DFT results

| crystal | symmetry | case | theory | remark | result |
|---|---|---|---|---|---|
| aqueous cleavage of the Si-O bond of Si(OH)3-OAl(OH)3⁻ (a cluster model of a silicate of Al) by OH⁻ | - | with 3 extra explicit water molecules and 1 M etchant, via an associative route | ωB97M-V/SMD//B3LYP-D4 | this method missed its lab check; continuum solvation is poor at so high a charge; the metal has fewer neighbors than in many solids, so may react far more easily than its film; the metal may hold too few waters; forms with a further bridge, which can be much lower, were left out | Δ‡G at 25 °C (greatest increase from the reactants or any preceding local minimum) 74.5 kJ mol⁻¹; log10 of the per-bond transition state theory rate in s⁻¹ at 25 °C in 1 M etchant -0.3 |
| Ni adatom on Ni/Si-terminated fluorite NiSi2(331) | - | bulk-terminated, minimum-surface-energy termination | PBEsol | not checked against measurements; which defect holds an off-stoichiometry is unsure; this ideal face wouldn't be stable in equilibrium | E<sub>form</sub>^eff (T = 300 °C, vs. bulk crystal at exact stoichiometry) 0.95 eV |
| dissociation of adsorbed CH<sub>3</sub>NCH<sub>2</sub> into CH<sub>3</sub>NCH* and H* on Al-terminated RuAl(100) | - | - | RPBE//rev-vdW-DF2 | not checked against measurements | energy of reaction with all species adsorbed separately -0.02 eV |
| polar o-Hf<sub>0.25</sub>Zr<sub>0.75</sub>O<sub>2</sub> with 12.5% of the cations replaced by Gd and 3.12% of the O sites left vacant as compensation | - | relaxed lattice parameters and positions (zero stress), one Zr<sub>21</sub>Hf<sub>7</sub>Gd<sub>4</sub>O<sub>62</sub> SQS, no configurational averaging | r2SCAN+rVV10 | the polar phase is strongly distorted; a more distorted form of the stress-free polar phase is lower | effective coordination number around O 3.3; mean bond length around O 2.153 Å |
| a-SiO<sub>2</sub> with an OH site density of 4.1 sites/nm² | - | reaction O-H* + HfCpCl3 → O-Hf(C5H5)Cl2* + HCl (HfCpCl3 = trichloro(cyclopentadienyl)hafnium), 1.45 nm² slab cell, gas phase at 10 Pa | transition-state theory on optB88-vdW//r2SCAN+rVV10 | r2SCAN+rVV10 missed its lab check on sticking probabilities; a lower path may exist; one patch of a glass that a learned potential made; the slab has a lower form | Arrhenius parameter E<sub>a</sub> for the rate constant from the adsorbed state at 250 °C 0.43 eV; log10 of the first-order rate constant for reaction of the adsorbed species, in s⁻¹, at 250 °C 8.5; log10 of the reverse rate constant in s⁻¹ at 250 °C 7.4; log10 γ (γ = reaction probability per collision) at 250 °C -1.0 |
| Al(C2H5)3 adsorbed on Al-terminated θ-CuAl2(001) precovered with 2.2 dmap per nm² | - | 1.83 nm² cell, dmap: 1-dimethylamino-2-propoxide | r2SCAN+rVV10//rev-vdW-DF2 | the same calculation in rev-vdW-DF2 missed its lab check on clean surfaces; the surface itself rearranges; it may split as it lands | adsorbate binding energy (negative = attractive) -1.25 eV |
| bare TiN(100) versus amorphous SiO<sub>2</sub> with 4.1 OH per nm² | - | initial uptake of (2,4-dimethylpentadienyl)(ethylcyclopentadienyl)ruthenium after the inhibitor butanal (100 Pa; a layer with a one-molecule gap in each cell wherever it stays), p<sub>precursor</sub> = 10 Pa | transition-state theory on r2SCAN+rVV10 (no better than guessing on published processes) | this method missed its lab check on sticking probabilities; first steps on ideal surfaces, not a film's selectivity; one patch of a glass that a learned potential made; the limits are for a further step that takes 1 s or no time; the slab has a lower form; this approach missed its lab check on selectivity; uptake on SiO2 is rough; uptake on TiN(100) may be too low | lower-bound estimate of the decadic logarithm of the uptake-rate ratio of TiN(100) to SiO<sub>2</sub> at 150 °C -54.6; upper end of the estimated range of log10 of the TiN(100)-to-SiO<sub>2</sub> uptake rate ratio at 150 °C -46.9 |
| o-HfO<sub>2</sub> | Pca2<sub>1</sub> | N at the O position (NO), charge 0, spin 1/2, on the O site with 3 Hf at a mean 2.10 Å, about C1 symmetry, nucleus: Hf with 6 O at 2.04 to 2.23 Å and 1 N at 2.18 Å, 2.18 Å from the atom with the most spin | DD-PBE0 on HSE06 geometries | the electron may be partly the host's own; the isotropic part lacks core polarization | ¹⁷⁷Hf isotropic hyperfine parameter a<sub>iso</sub> -17.0 MHz; ¹⁷⁷Hf anisotropic hyperfine parameter b (A∥ = a + 2b) -0.66 MHz |